Simulation summary

Calculations on Fe<sub>i</sub> in MoN (Pnma) with r²SCAN yield a Bader charge of Fe of 0.42 e, a magnetic moment of Fe of 0 μB, a relaxation volume of 11.6 Å³ and a shortest Fe-N distance of 1.79 Å.